Simulation summary

formula, space group, system, method, remark, result
Y5P4Sb, R-3m, "(11-20) surface, 8.0 Å film", r²SCAN, -, average distance from each atom to its closest neighbor 2.756 Å; extent of the slab's atomic coordinates along the surface normal 6.939 Å; shortest nearest-neighbor distance 2.697 Å
orthorhombic CdZnSSe(110) slab, "Pmn2₁, No. 31", t_film = 14.0 Å, HSE06, -, average distance from each atom to its closest neighbor 2.393 Å; extent of the slab's atomic coordinates along the surface normal 12.20 Å; shortest nearest-neighbor distance 2.298 Å
Co2NiCu2, I4mm, "(110) surface, 5.2 Å film", GGA-PBEsol, -, average distance from each atom to its closest neighbor 2.404 Å; extent of the slab's atomic coordinates along the surface normal 3.499 Å; shortest nearest-neighbor distance 2.358 Å
monoclinic double perovskite Sr₂InNbO₆(010) slab, -, t_film = 11.5 Å, HSE06, -, average distance from each atom to its closest neighbor 2.060 Å; extent of the slab's atomic coordinates along the surface normal 10.70 Å; shortest nearest-neighbor distance 1.829 Å
orthorhombic CaTiN₂(100) slab, "Pmmn, No. 59", t_film = 9.0 Å, HSE06, -, average distance from each atom to its closest neighbor 1.995 Å; extent of the slab's atomic coordinates along the surface normal 7.513 Å; shortest nearest-neighbor distance 1.767 Å
hexagonal ScIrSn(101̄0) slab, "P6̄2m, No. 189", t_film = 6.5 Å, r²SCAN, -, average distance from each atom to its closest neighbor 2.702 Å; extent of the slab's atomic coordinates along the surface normal 4.875 Å; shortest nearest-neighbor distance 2.658 Å
GeSSe, Pmm2, "sheet, 2 layers", HSE06+D3, -, average distance from each atom to its closest neighbor 2.282 Å; distance between the outermost atomic planes 8.957 Å; average interlayer distance d 6.048 Å
monoclinic PtAg₃(010) slab, "C2/m, No. 12", t_film = 7.1 Å, r²SCAN, -, average distance from each atom to its closest neighbor 2.758 Å; extent of the slab's atomic coordinates along the surface normal 5.695 Å; shortest nearest-neighbor distance 2.605 Å
TiNb2CN2, I4/mmm, "(110) surface, 6.5 Å film", r²SCAN, -, average distance from each atom to its closest neighbor 2.104 Å; extent of the slab's atomic coordinates along the surface normal 4.546 Å; shortest nearest-neighbor distance 2.030 Å
orthorhombic GeO₂(100) slab, "Pnma, No. 62", t_film = 9.7 Å, HSE06, -, average distance from each atom to its closest neighbor 1.773 Å; extent of the slab's atomic coordinates along the surface normal 6.279 Å; shortest nearest-neighbor distance 1.710 Å
trigonal IrCo₄Pt(101̄0) slab, "P3̄m1, No. 164", t_film = 6.8 Å, GGA-PBEsol, -, average distance from each atom to its closest neighbor 2.393 Å; extent of the slab's atomic coordinates along the surface normal 5.413 Å; shortest nearest-neighbor distance 2.287 Å
tetragonal Al₅PSb₄(100) slab, "I4̄, No. 82", t_film = 14.2 Å, GGA-PBEsol, -, average distance from each atom to its closest neighbor 2.531 Å; extent of the slab's atomic coordinates along the surface normal 13.53 Å; shortest nearest-neighbor distance 2.379 Å
Pd3Ag4, Immm, "(100) surface, 5.6 Å film", r²SCAN, -, average distance from each atom to its closest neighbor 2.768 Å; extent of the slab's atomic coordinates along the surface normal 4.295 Å; shortest nearest-neighbor distance 2.748 Å
orthorhombic Ce₂Ni₂Sn(010) slab, "Immm, No. 71", t_film = 5.8 Å, GGA-PBEsol, -, average distance from each atom to its closest neighbor 2.533 Å; extent of the slab's atomic coordinates along the surface normal 4.406 Å; shortest nearest-neighbor distance 2.319 Å
Al, -, "(001)-oriented film, t ≈ 12 Å, outermost Al atoms replaced with Cu", GGA-PBEsol, -, average distance from each atom to its closest neighbor 2.601 Å; distance between the outermost atomic planes 8.954 Å; substituent–host NN distance in the slab 2.493 Å
tetragonal MoCoGa(100) slab, "I4mm, No. 107", t_film = 11.0 Å, r²SCAN, -, average distance from each atom to its closest neighbor 2.461 Å; extent of the slab's atomic coordinates along the surface normal 9.838 Å; shortest nearest-neighbor distance 2.427 Å
Mg2Zr2Ti, I4/mmm, "(110) surface, 4.3 Å film", r²SCAN, -, average distance from each atom to its closest neighbor 2.866 Å; extent of the slab's atomic coordinates along the surface normal 2.044 Å; shortest nearest-neighbor distance 2.731 Å
orthorhombic InAl₂As₃(100) slab, "Pmn2₁, No. 31", t_film = 4.1 Å, HSE06, -, average distance from each atom to its closest neighbor 2.431 Å; extent of the slab's atomic coordinates along the surface normal 2.674 Å; shortest nearest-neighbor distance 2.390 Å
monoclinic W₃Mo₂S₇Se₃, "Cm, No. 8", "2D sheet, number of layers: 1", r2SCAN+D3(BJ), -, average distance from each atom to its closest neighbor 2.426 Å; distance between the outermost atomic planes 3.369 Å; a 3.210 Å; unit-cell edge length b 27.78 Å
triclinic MnIr₂Ni₆(001) slab, "P1̄, No. 2", t_film = 21.6 Å, r²SCAN, not the ground state, average distance from each atom to its closest neighbor 2.454 Å; extent of the slab's atomic coordinates along the surface normal 20.94 Å; shortest nearest-neighbor distance 2.373 Å
tetragonal ZnIn₂GeN₄(100) slab, "I4̄2m, No. 121", t_film = 9.5 Å, r²SCAN, -, average distance from each atom to its closest neighbor 1.933 Å; extent of the slab's atomic coordinates along the surface normal 9.080 Å; shortest nearest-neighbor distance 1.826 Å
AlB2-type VB2, P6/mmm, "(10-11) surface, 7.8 Å film", r²SCAN, -, average distance from each atom to its closest neighbor 1.871 Å; extent of the slab's atomic coordinates along the surface normal 6.450 Å; shortest nearest-neighbor distance 1.665 Å
monoclinic Sb₂SeTe₂, "C2/m, No. 12", "2D sheet, 2-layer", rev-vdW-DF2, -, average distance from each atom to its closest neighbor 2.925 Å; distance between the outermost atomic planes 17.67 Å; average interlayer distance d 10.07 Å
Sc2C, P-3m1, "(11-20) surface, 11.5 Å film", r²SCAN, -, average distance from each atom to its closest neighbor 2.195 Å; extent of the slab's atomic coordinates along the surface normal 9.834 Å; shortest nearest-neighbor distance 2.115 Å